DFT results

Crystal & Space group & Case & Functional & Remark & Result \\
\hline
Cl-covered Ge(111) & - & reaction H(g) + Cl* → HCl(g) (abstraction by a radical) at a surface Ge atom, surface supercell of 1.25 nm² & r2SCAN+rVV10 & this method missed its lab check on barriers & Ea (relative to the adsorbed state) 0.04 eV; ΔE‡ measured from the infinitely separated reactants 0.00 eV; backward barrier from the adsorbed products 1.08 eV; overall activation energy, largest rise from any state to a later one, with desorption included 0.14 eV \\
Ir(111)/Si-terminated 3C-SiC(111) coincidence interface containing P & - & areal solute density 1/0.77 nm⁻², commensurate 4:3 surface cells, θ = 30°, ε(SiC) = 1.9%, 1.9% & r²SCAN & not checked against measurements; an idealized interface, with no sites tried inside the SiC & minimum segregation energy over all sites, relative to a substitutional site in bulk Ir (negative if bound) -1.48 eV \\
hafnium zirconate & Pc, #7 & hafnium-site gallium next to oxygen-site fluorine, atomically ordered alloy, global-minimum geometry for each charge state q & DD-r2SCAN & not checked against measurements & Ω_rel at q = 0 -0.9 Å3; dE_f/dε for biaxial strain in the (001) plane, tension positive, q = 0 9 meV/%; formation energy change per unit tensile strain under [100] uniaxial stress, defect charge 0 -19 meV/% \\
bare Mo(110) & - & reaction Mo(PhEt)2 → C16H19Mo* + H* (by C-H scission; Mo(PhEt)2 = bis(ethylbenzene)molybdenum) at a full inhibitor layer of aniline (bound by aniline → C6H6N* + ½ H2; 2.6 per nm²), less one molecule per cell,, 1.54 nm² cell & optB88-vdW//r2SCAN+rVV10 & not checked against measurements; a spectator ligand has slipped on or left its metal; a structure isn't fully relaxed & transition-state level, with the zero of energy at the separated reactants -1.26 eV; ETS(inhibited) − ETS(uninhibited), each at its best site 1.60 eV; ΔE_rxn (separated reactants → adsorbed products) -2.36 eV \\